Relaxed structures from a DFT study of a Ga dangling bond (backed by two Sb and one O) near the interface of Al2O3 on Ga-terminated GaSb(001)

They can include metastable forms and reference structures, such as a clean host or a free molecule. Learned potentials proposed many of the starting structures, and made any amorphous part.

A reaction's end (Al62FGa48H2O104Sb40, net moment 1 μB), relaxed in r2SCAN:
257
Lattice="12.2634 0 0 0 12.2634 0 -0.6517 0.1208 28.6474" pbc="T T T"
Ga 0.928 3.006 0.034
O 9.08 8.463 0.039
Ga 2.522 12.253 0.002
Ga 2.769 6.542 0.341
Ga 5.95 2.763 0.367
Ga 0.258 8.501 0.372
Ga 7.22 9.097 0.409
Ga 8.498 6.59 0.5
H 7.198 7.507 1.113
Sb 10.77 1.853 1.401
Sb 4.596 7.948 1.663
Sb 4.256 1.353 1.759
Sb 7.464 4.46 1.819
Sb 1.388 10.559 1.763
Sb 7.994 11.112 1.758
Sb 1.655 4.694 1.896
Sb 10.695 7.361 1.926
Ga 12.003 12.228 3.07
Ga 9.219 3.069 3.244
Ga 5.852 6.151 3.209
Ga 6.054 12.163 3.209
Ga 3.041 9.193 3.348
Ga 9.194 9.216 3.26
Ga 3.064 3.027 3.403
Ga -0.037 5.989 3.498
Sb 1.355 1.473 4.724
Sb 7.605 1.505 4.722
Sb 7.563 7.627 4.721
Sb 10.669 10.734 4.825
Sb 4.55 4.596 4.892
Sb 1.522 7.641 4.867
Sb 4.549 10.722 4.866
Sb 10.645 4.506 4.953
Ga 6.138 3.042 6.303
Ga 9.081 6.154 6.334
Ga -0.022 9.216 6.319
Ga 2.958 12.26 6.307
Ga 9.106 12.259 6.316
Ga -0.061 2.967 6.419
Ga 2.996 6.091 6.407
Ga 6.084 9.134 6.356
Sb 4.537 1.546 7.802
Sb 10.695 7.679 7.817
Sb 10.647 1.462 7.927
Sb 1.463 4.57 7.928
Sb 7.604 4.566 7.875
Sb 4.535 7.598 7.921
Sb 1.467 10.72 7.89
Sb 7.618 10.711 7.87
Ga 6.061 12.279 9.343
Ga 3.048 3.037 9.403
Ga 9.152 3.071 9.41
Ga 6.044 6.026 9.435
Ga -0.088 6.152 9.411
Ga 2.938 9.114 9.398
Ga 9.212 9.206 9.369
Ga -0.046 12.238 9.46
Sb 7.7 7.575 10.783
Sb 4.498 10.706 10.774
Sb 1.503 1.55 10.947
Sb 7.608 1.546 10.93
Sb 10.656 4.629 10.945
Sb 4.548 4.486 11.042
Sb 10.714 10.696 11.009
Sb 1.404 7.639 11.054
Ga 6.129 9.159 12.093
Ga -0.02 3.149 12.444
Ga 3.051 12.217 12.382
Ga 9.179 12.31 12.443
Ga 2.987 6.055 12.518
Ga 9.106 6.13 12.5
Ga 6.169 3.024 12.633
Ga -0.082 9.219 12.692
Sb 4.756 7.616 13.666
Sb 7.523 10.667 13.693
Sb 4.663 1.268 13.988
Sb 10.707 1.631 13.964
Sb 1.522 10.871 14.105
Sb 1.32 4.688 14.164
Sb 7.673 4.659 14.169
Sb 10.416 7.74 14.197
H 2.501 1.626 14.51
Ga 3.442 9.328 15.084
Ga 5.802 11.622 15.414
Ga 8.453 9.05 15.517
Ga 0.058 0.347 15.598
Ga 9.489 3.336 15.606
Ga 11.767 5.999 15.584
Ga 6.236 6.409 15.62
Ga 2.003 2.603 15.665
O 2.371 7.946 16.012
O 4.859 10.112 16.103
O 4.335 5.642 16.22
O 6.068 2.939 16.264
O 6.937 8.163 16.266
O 10.782 4.591 16.351
O -0.347 9.494 16.378
O 7.008 0.072 16.649
F 3.487 3.133 16.617
O 1.059 1.436 16.74
Al 0.872 8.391 16.846
O 9.024 10.257 16.933
O 8.783 2.312 16.99
Al 5.155 4.213 16.995
Al 3.37 6.838 17.009
Al 7.069 1.813 17.1
O 11.274 12.19 17.126
O 0.316 6.75 17.198
Al 10.774 10.506 17.188
O 6.514 5.5 17.327
Al 5.785 8.975 17.42
O 4.231 8.188 17.832
Al 11.473 4.192 17.934
O 11.232 2.505 17.957
Al 7.847 11.222 17.961
O 6.199 10.518 18.271
Al 0.082 1.039 18.425
O 1.571 8.959 18.394
Al 9.714 1.715 18.51
O 0.931 4.312 18.486
O 8.992 6.814 18.477
O 2.727 6.233 18.582
Al 7.357 6.358 18.6
O 6.406 1.837 18.749
O 4.561 3.848 18.677
O 8.524 0.342 18.78
O 4.044 0.476 18.918
Al 0.774 6.102 18.878
O 6.518 7.929 18.9
O 11.121 10.127 18.889
O 1.105 11.76 18.854
O 11.215 5.489 19.089
Al 3.179 8.714 19.142
Al 4.744 2.12 19.194
Al 0.586 10.171 19.222
O 1.505 1.779 19.459
Al 5.125 11.312 19.488
Al 3.682 5.06 19.578
Al 2.45 0.263 19.72
O 8.804 2.697 19.709
O 8.319 10.085 19.663
O 3.563 10.359 19.673
O 10.978 1.04 19.799
Al 10.09 6.618 19.754
Al 1.149 3.388 19.984
Al 7.586 1.292 20.114
O 7.366 5.392 20.136
Al 9.957 9.893 20.148
Al 7.006 8.995 20.182
O 0.771 6.992 20.361
O 10.125 8.223 20.576
O 6.092 0.17 20.677
O 2.591 4.203 20.667
O 4.737 5.953 20.692
O 5.749 10.044 20.788
O 4.159 2.181 20.873
O 3.253 8.261 20.923
O 0.802 9.739 20.873
Al 8.026 3.872 20.971
O -0.082 3.574 21.215
Al 10.274 1.804 21.287
O 6.861 2.587 21.272
O 2.648 11.801 21.415
O 8.819 0.697 21.481
Al 6.44 6.124 21.559
O 10.319 6.057 21.559
Al 3.349 10.105 21.588
O 7.139 7.879 21.672
Al 1.308 7.984 21.685
O 10.487 10.591 21.741
O 9.539 3.446 21.875
Al 3.821 6.861 21.911
Al 5.494 1.831 21.973
Al 10.908 4.493 22.002
Al 3.036 3.125 22.073
Al 6.165 11.272 22.08
Al 10.492 7.681 22.2
O 1.758 1.864 22.252
Al -0.09 10.186 22.32
O 7.298 4.878 22.495
Al 9.188 11.607 22.483
O 7.761 10.515 22.587
O 11.352 1.592 22.738
O 2.283 6.648 22.725
O -0.246 8.383 22.706
O 2.157 9.348 22.848
Al 1.973 0.275 22.855
O 4.636 10.616 22.869
O 5.171 6.554 23.017
O 6.125 0.61 23.134
Al 0.435 2.863 23.085
Al 7.673 8.799 23.145
O 4.49 2.843 23.181
O 1.957 3.965 23.3
O 0.496 11.576 23.306
O 9.275 8.004 23.465
O 11.595 4.297 23.588
O 9.868 12.118 23.987
O 3.28 0.471 24.097
Al 7.81 4.406 24.069
Al 2.071 5.505 24.123
Al 11.587 0.481 24.185
Al 4.234 11.261 24.442
Al 6.935 1.272 24.589
O 8.062 2.706 24.615
O 9.178 5.331 24.633
Al 5.083 5.882 24.634
Al 1.935 9.113 24.559
Al 3.987 2.041 24.653
O 6.899 9.013 24.699
O 0.506 1.808 24.779
Al 9.488 7.011 24.969
O 3.57 5.13 25.08
O 6.451 4.897 25.16
Al 11.335 4.971 25.201
O 2.985 10.328 25.212
O 7.625 12.094 25.217
O 0.804 5.596 25.333
O 2.315 7.573 25.329
O 0.385 9.122 25.426
O 5.449 1.621 25.549
O 11.074 6.785 25.598
Al 9.406 11.995 25.749
O 5.141 7.219 25.776
Al 7.002 10.466 25.84
O 5.352 11.297 25.815
O 11.287 11.819 25.837
O 2.996 2.643 25.926
Al 9.18 2.939 26.131
Al 0.515 7.291 26.056
O 10.737 3.688 26.226
O 8.615 7.826 26.187
Al 1.285 2.323 26.289
Al 6.768 7.795 26.318
Al -0.143 10.442 26.517
O 8.751 10.511 26.495
Al 3.586 7.486 26.593
O 9.202 1.256 26.721
Al 3.179 4.358 26.759
Al 5.17 0.475 26.933
Al 6.565 4.64 26.973
Al 3.015 10.487 26.988
O 6.418 9.3 27.181
O 7.891 3.476 27.268
O 1.408 3.848 27.273
Al 9.289 9.074 27.287
O 1.335 10.953 27.318
O 4.932 3.985 27.453
O 3.113 6.032 27.516
O 6.968 6.31 27.454
O 3.475 8.933 27.501
O 11.003 9.455 27.531
O 3.624 12.092 27.55
O 0.85 1.464 27.817
O 0.693 7.463 27.893
O 6.238 1.284 28.118
Ga 8.113 1.65 28.275

A reaction's end (Al62FGa48H2O104Sb40, net moment 1 μB), relaxed in r2SCAN:
257
Lattice="12.2634 0 0 0 12.2634 0 -0.6517 0.1208 28.6474" pbc="T T T"
O 9.01 8.43 0.034
Ga 2.496 12.213 0
Ga 0.882 2.912 0.061
Ga 5.916 2.711 0.341
Ga 2.736 6.487 0.349
Ga 0.23 8.467 0.37
Ga 7.146 9.071 0.437
Ga 8.466 6.56 0.51
H 7.23 7.451 1.208
Sb 10.807 1.645 1.345
Sb 4.633 7.868 1.638
Sb 8.027 11.089 1.75
Sb 4.246 1.32 1.777
Sb 7.511 4.361 1.776
Sb 1.422 10.493 1.762
Sb 1.666 4.635 1.898
Sb 10.687 7.328 1.929
Ga 12.12 12.224 3.1
Ga 9.321 2.975 3.161
Ga 5.941 6.087 3.178
Ga 6.097 12.154 3.201
Ga 3.111 9.163 3.32
Ga 9.219 9.204 3.262
Ga 3.087 3.002 3.44
Ga -0.003 5.969 3.48
Sb 7.663 1.492 4.705
Sb 7.607 7.594 4.727
Sb 1.418 1.436 4.805
Sb 1.572 7.619 4.844
Sb 10.732 10.712 4.819
Sb 10.683 4.455 4.914
Sb 4.611 4.577 4.89
Sb 4.599 10.7 4.86
Ga 6.2 3.019 6.299
Ga 9.143 6.113 6.31
Ga 6.128 9.114 6.346
Ga 0.028 9.189 6.309
Ga 3.039 12.237 6.336
Ga 9.148 12.231 6.295
Ga -0.037 2.951 6.431
Ga 3.053 6.083 6.391
Sb 4.613 1.516 7.825
Sb 10.754 7.641 7.813
Sb 10.648 1.452 7.941
Sb 7.663 4.549 7.88
Sb 1.518 4.553 7.908
Sb 4.569 7.602 7.933
Sb 1.519 10.689 7.895
Sb 7.655 10.699 7.868
Ga 9.253 9.185 9.333
Ga 3.093 3.017 9.38
Ga 6.09 6.013 9.411
Ga -0.004 6.133 9.399
Ga 2.989 9.119 9.439
Ga -0.02 12.214 9.421
Ga 6.122 12.264 9.375
Ga 9.171 3.059 9.461
Sb 7.739 7.566 10.766
Sb 4.545 10.714 10.844
Sb 1.525 1.53 10.907
Sb 10.764 4.603 10.95
Sb 7.583 1.569 11.006
Sb 4.578 4.484 11.025
Sb 10.743 10.682 10.981
Sb 1.464 7.61 11.083
Ga 6.166 9.106 12.128
Ga 9.213 6.143 12.431
Ga 3.039 12.248 12.4
Ga 9.209 12.309 12.396
Ga 0.061 3.103 12.474
Ga 3.022 5.989 12.541
Ga -0.047 9.205 12.643
Ga 6.081 3.03 12.705
Sb 4.774 7.569 13.732
Sb 7.544 10.699 13.656
Sb 10.722 1.6 13.949
Sb 7.77 4.682 14.09
Sb 1.527 10.851 14.072
Sb 4.438 1.378 14.16
Sb 1.504 4.534 14.239
Sb 10.501 7.735 14.164
Ga 3.45 9.339 15.08
Ga 5.792 11.661 15.333
Ga 11.891 5.975 15.527
Ga 6.574 6.602 15.482
Ga 8.596 9.18 15.473
Ga 0.119 0.381 15.552
Ga 9.529 3.341 15.551
Ga 2.512 2.445 15.685
O 2.358 7.97 16
O 4.859 10.151 16.084
O 7.075 8.308 16.241
O 6.022 3.052 16.322
O 10.827 4.604 16.284
O 4.048 5.417 16.347
O -0.33 9.553 16.351
O 1.242 1.448 16.523
O 7.014 0.108 16.566
Al 0.876 8.452 16.842
O 8.755 2.36 16.945
O 9.108 10.372 16.913
Al 3.353 6.838 16.973
Al 7.033 1.841 17.053
Al 5.316 4.441 17.052
O 6.542 5.731 17.21
O 0.304 6.813 17.182
Al 10.852 10.581 17.21
O 11.427 12.245 17.166
F 3.543 2.307 17.406
Al 5.812 9.001 17.381
O 4.276 8.169 17.768
O 11.236 2.531 17.949
Al 11.503 4.22 17.862
Al 7.848 11.267 17.898
H 3.546 12.247 17.969
O 6.208 10.551 18.23
O 0.966 4.432 18.417
O 1.59 9.017 18.387
Al 0.019 1.052 18.523
Al 9.647 1.805 18.493
O 9.01 6.845 18.485
Al 7.375 6.426 18.601
O 8.46 0.403 18.73
O 6.232 1.741 18.651
O 4.678 4.047 18.708
O 2.716 6.459 18.682
O 3.909 0.269 18.82
Al 4.564 2.223 18.872
Al 0.715 6.192 18.852
O 6.546 7.979 18.877
O 11.209 10.186 18.904
O 11.194 5.476 19.05
Al 3.171 8.525 19.143
O 1.152 11.895 19.066
Al 0.686 10.253 19.27
O 1.402 1.938 19.404
Al 5.132 11.127 19.537
O 8.613 2.747 19.608
Al 3.679 5.174 19.578
O 8.377 10.103 19.607
O 3.62 10.172 19.735
O 10.873 1.096 19.798
Al 10.11 6.623 19.755
Al 1.084 3.544 19.935
Al 2.407 0.584 20.012
Al 7.462 1.311 20.021
O 7.295 5.409 20.089
Al 10.006 9.906 20.122
Al 7.121 8.972 20.179
O 0.649 7 20.372
O 3.891 1.945 20.594
O 2.596 4.23 20.622
O 10.118 8.235 20.572
O 5.917 0.134 20.653
O 4.713 6.022 20.722
O 5.872 9.997 20.782
Al 7.893 3.851 20.921
O 0.826 9.741 20.907
O 3.135 8.186 20.972
O 6.672 2.567 21.151
O -0.108 3.625 21.199
Al 10.176 1.765 21.314
O 8.71 0.684 21.444
O 10.258 6.048 21.538
O 2.632 11.777 21.472
Al 6.408 6.138 21.551
Al 3.211 10.046 21.586
O 7.179 7.845 21.666
Al 1.263 7.94 21.706
O 10.476 10.611 21.723
Al 5.338 1.653 21.76
O 9.465 3.417 21.775
Al 2.911 3.08 21.987
Al 10.824 4.475 21.978
Al 3.779 6.856 21.977
O 1.665 1.781 22.144
Al 6.125 11.217 22.088
Al 10.438 7.667 22.202
Al -0.124 10.152 22.335
O 7.219 4.826 22.445
Al 9.136 11.595 22.455
O 7.74 10.486 22.584
O 11.283 1.572 22.717
O 2.224 6.577 22.738
O -0.298 8.358 22.698
O 4.577 10.535 22.824
Al 1.897 0.24 22.908
O 2.084 9.296 22.888
O 4.363 2.694 22.964
Al 0.355 2.829 23.049
O 5.154 6.58 23.041
O 6.049 0.565 23.053
Al 7.646 8.779 23.162
O 1.891 3.884 23.256
O 0.43 11.548 23.317
O 9.25 7.999 23.479
O 11.521 4.26 23.556
Al 7.722 4.392 24.044
O 9.807 12.12 23.957
O 3.222 0.425 24.088
Al 2.012 5.421 24.109
Al 11.52 0.451 24.19
Al 4.174 11.198 24.402
Al 6.872 1.24 24.503
O 7.991 2.681 24.531
Al 3.931 2.021 24.552
O 9.096 5.327 24.57
Al 5.02 5.898 24.648
Al 1.86 9.071 24.594
O 0.484 1.759 24.728
O 6.839 8.994 24.692
O 3.524 5.084 25.036
Al 9.433 6.983 24.977
O 6.379 4.897 25.134
O 7.556 12.059 25.145
Al 11.28 4.926 25.178
O 2.926 10.29 25.201
O 0.75 5.532 25.311
O 5.387 1.615 25.442
O 2.247 7.535 25.353
O 0.301 9.076 25.428
O 11.02 6.724 25.596
Al 9.325 11.984 25.727
O 2.951 2.623 25.84
O 5.069 7.22 25.792
Al 6.936 10.453 25.833
O 5.287 11.282 25.768
O 11.214 11.785 25.815
Al 9.101 2.905 26.073
Al 0.461 7.234 26.065
O 10.666 3.63 26.155
O 8.559 7.812 26.185
Al 1.257 2.275 26.269
Al 6.707 7.787 26.339
Al -0.221 10.41 26.516
O 8.684 10.501 26.484
Al 3.519 7.471 26.618
O 9.11 1.24 26.668
Al 3.132 4.316 26.748
Al 5.071 0.479 26.85
Al 6.496 4.641 26.955
Al 2.941 10.466 26.976
O 7.826 3.498 27.169
O 6.358 9.3 27.185
O 1.379 3.783 27.268
Al 9.22 9.067 27.295
O 1.262 10.91 27.298
O 4.873 3.96 27.431
O 3.057 5.993 27.495
O 6.89 6.307 27.458
O 3.407 8.922 27.512
O 10.938 9.429 27.541
O 3.542 12.08 27.496
O 0.836 1.398 27.78
O 0.648 7.41 27.89
O 6.112 1.268 28.033
Ga 8.005 1.691 28.26

A reaction's end (Al62FGa48H2O104Sb40, net moment 1 μB), relaxed in r2SCAN:
257
Lattice="12.2634 0 0 0 12.2634 0 -0.6517 0.1208 28.6474" pbc="T T T"
O 9.021 8.441 0.04
Ga 2.48 12.22 0.005
Ga 0.871 2.945 0.053
Ga 2.719 6.497 0.349
Ga 5.908 2.72 0.358
Ga 0.219 8.467 0.368
Ga 7.16 9.074 0.431
Ga 8.46 6.564 0.509
H 7.197 7.465 1.169
Sb 10.741 1.714 1.362
Sb 4.592 7.881 1.652
Sb 4.224 1.315 1.775
Sb 7.47 4.384 1.798
Sb 1.385 10.493 1.763
Sb 7.992 11.076 1.78
Sb 1.643 4.638 1.907
Sb 10.666 7.325 1.93
Ga 12.037 12.194 3.075
Ga 9.245 2.989 3.197
Ga 5.876 6.086 3.187
Ga 6.045 12.132 3.211
Ga 3.055 9.147 3.334
Ga 9.176 9.175 3.278
Ga 3.043 2.978 3.441
Ga -0.047 5.948 3.486
Sb 7.61 1.47 4.716
Sb 7.558 7.566 4.734
Sb 1.349 1.409 4.781
Sb 10.684 10.688 4.828
Sb 10.641 4.443 4.932
Sb 4.564 4.554 4.894
Sb 1.526 7.595 4.855
Sb 4.548 10.677 4.869
Ga 6.15 2.996 6.308
Ga 9.096 6.093 6.323
Ga 6.082 9.087 6.349
Ga -0.017 9.164 6.316
Ga 2.975 12.211 6.325
Ga 9.1 12.207 6.301
Ga -0.082 2.921 6.431
Ga 3.006 6.053 6.398
Sb 4.556 1.484 7.815
Sb 10.711 7.615 7.818
Sb 10.603 1.422 7.946
Sb 1.476 4.517 7.912
Sb 7.621 4.517 7.89
Sb 4.527 7.568 7.939
Sb 1.478 10.655 7.902
Sb 7.612 10.665 7.867
Ga 9.217 9.163 9.333
Ga 3.056 2.983 9.379
Ga 6.05 5.98 9.42
Ga -0.04 6.105 9.395
Ga 2.944 9.075 9.448
Ga -0.067 12.178 9.423
Ga 6.072 12.231 9.359
Ga 9.128 3.025 9.474
Sb 7.7 7.545 10.763
Sb 4.512 10.67 10.838
Sb 1.484 1.495 10.901
Sb 10.74 4.566 10.95
Sb 7.542 1.509 11.005
Sb 4.53 4.449 11.031
Sb 10.706 10.643 10.989
Sb 1.424 7.56 11.098
Ga 6.136 9.079 12.141
Ga 9.224 6.156 12.405
Ga 2.964 12.168 12.374
Ga 9.176 12.265 12.405
Ga 0.046 3.074 12.48
Ga 2.986 5.943 12.566
Ga -0.084 9.162 12.649
Ga 6.041 2.979 12.679
Sb 4.754 7.521 13.731
Sb 7.502 10.674 13.675
Sb 10.703 1.569 13.935
Sb 7.784 4.679 14.068
Sb 1.494 10.79 14.092
Sb 4.342 1.286 14.157
Sb 10.482 7.699 14.194
Sb 1.495 4.458 14.277
Ga 3.433 9.28 15.09
H 6.192 3.093 15.447
Ga 5.736 11.617 15.366
Ga 0.075 0.324 15.54
Ga 9.552 3.328 15.542
Ga 11.891 5.923 15.539
Ga 6.551 6.563 15.5
Ga 8.547 9.139 15.483
Ga 2.471 2.348 15.79
O 2.357 7.904 16.013
O 4.849 10.079 16.083
O 10.816 4.578 16.309
O 7.042 8.263 16.265
O 6.081 2.991 16.407
O 4.126 5.408 16.363
O -0.348 9.475 16.369
O 1.155 1.375 16.61
O 6.978 12.304 16.582
Al 0.863 8.368 16.847
O 8.785 2.352 16.936
O 9.064 10.313 16.927
Al 3.348 6.789 17.014
O 11.331 12.192 17.11
Al 7.168 1.672 17.235
Al 5.321 4.455 17.189
O 6.603 5.673 17.247
O 0.317 6.723 17.194
Al 10.812 10.515 17.192
F 3.568 2.37 17.388
Al 5.781 8.987 17.399
O 4.26 8.131 17.803
O 11.254 2.497 17.917
Al 11.507 4.189 17.888
Al 7.835 11.195 17.962
O 6.177 10.529 18.255
Al 0.053 1.008 18.407
O 1.561 8.927 18.392
Al 9.688 1.796 18.501
O 0.959 4.338 18.455
O 9.055 6.867 18.475
O 8.377 0.466 18.648
Al 7.422 6.449 18.615
O 6.243 1.849 18.707
O 2.701 6.366 18.685
O 4.671 4.013 18.758
O 3.974 0.355 18.948
Al 0.745 6.113 18.889
O 6.552 7.981 18.886
O 11.135 10.117 18.888
O 1.071 11.756 18.891
Al 4.519 2.118 18.978
O 11.2 5.443 19.075
Al 3.163 8.567 19.147
Al 0.606 10.145 19.234
O 1.448 1.787 19.418
Al 5.066 11.263 19.493
O 8.66 2.76 19.604
Al 3.666 5.128 19.629
O 8.338 10.152 19.616
O 3.558 10.221 19.701
Al 2.399 0.286 19.762
O 10.888 1.058 19.759
Al 10.142 6.63 19.761
Al 1.119 3.402 19.955
Al 7.479 1.342 20.087
O 7.335 5.439 20.103
Al 9.966 9.902 20.145
Al 7.035 9.034 20.181
O 0.64 6.991 20.376
O 2.551 4.224 20.648
O 10.07 8.236 20.599
O 6.035 0.188 20.668
O 4.055 2.164 20.747
O 4.715 6.007 20.739
O 5.778 10.06 20.771
Al 7.964 3.891 20.935
O 0.773 9.715 20.887
O 3.158 8.202 20.96
O -0.11 3.561 21.183
Al 10.243 1.776 21.295
O 6.795 2.605 21.252
O 8.77 0.694 21.416
O 2.582 11.766 21.41
O 10.294 6.052 21.547
Al 6.416 6.16 21.555
Al 3.252 10.065 21.577
O 7.128 7.898 21.66
Al 1.254 7.951 21.701
O 10.465 10.613 21.731
Al 5.41 1.775 21.848
O 9.511 3.425 21.779
Al 2.983 3.092 22.02
Al 10.875 4.476 21.964
Al 3.784 6.868 21.979
Al 6.119 11.273 22.075
O 1.701 1.831 22.208
Al 10.435 7.67 22.218
Al -0.124 10.164 22.334
O 7.272 4.891 22.462
Al 9.141 11.618 22.458
O 7.73 10.514 22.57
O 11.315 1.57 22.721
O 2.228 6.61 22.742
O -0.302 8.368 22.714
O 4.575 10.583 22.834
Al 1.916 0.254 22.853
O 2.087 9.32 22.867
O 6.059 0.599 23.09
Al 0.395 2.839 23.073
O 4.423 2.782 23.093
O 5.154 6.589 23.053
Al 7.632 8.806 23.155
O 1.916 3.923 23.275
O 0.445 11.561 23.31
O 9.224 7.995 23.476
O 11.547 4.274 23.555
O 9.81 12.137 23.964
O 3.224 0.443 24.078
Al 7.737 4.406 24.053
Al 2.02 5.452 24.121
Al 11.537 0.463 24.188
Al 4.175 11.228 24.415
Al 6.871 1.26 24.543
Al 3.932 2.027 24.6
O 7.997 2.698 24.559
O 9.116 5.32 24.608
Al 1.871 9.087 24.578
Al 5.027 5.894 24.655
O 6.842 9.013 24.696
O 0.464 1.786 24.762
Al 9.431 6.992 24.978
O 6.391 4.899 25.148
O 3.524 5.107 25.067
Al 11.283 4.944 25.173
O 2.933 10.302 25.205
O 7.561 12.077 25.174
O 0.752 5.555 25.322
O 2.256 7.551 25.346
O 0.318 9.093 25.429
O 5.388 1.613 25.501
O 11.024 6.751 25.583
Al 9.336 11.992 25.73
O 5.079 7.22 25.8
Al 6.941 10.463 25.838
O 5.29 11.286 25.788
O 11.221 11.79 25.817
O 2.946 2.626 25.886
Al 9.118 2.925 26.081
Al 0.462 7.253 26.057
O 10.68 3.655 26.175
O 8.559 7.819 26.189
Al 1.245 2.294 26.286
Al 6.711 7.792 26.338
Al -0.21 10.419 26.516
O 8.691 10.51 26.49
Al 3.522 7.475 26.616
O 9.131 1.253 26.678
Al 3.129 4.328 26.759
Al 5.091 0.471 26.89
Al 6.503 4.637 26.965
Al 2.951 10.472 26.981
O 7.835 3.485 27.203
O 6.364 9.303 27.189
O 1.368 3.807 27.282
Al 9.226 9.073 27.294
O 1.27 10.928 27.305
O 4.878 3.965 27.449
O 3.058 6.005 27.511
O 6.906 6.304 27.46
O 3.41 8.925 27.515
O 10.944 9.435 27.538
O 3.555 12.08 27.523
O 0.817 1.42 27.804
O 0.639 7.416 27.889
O 6.15 1.263 28.075
Ga 8.027 1.692 28.243
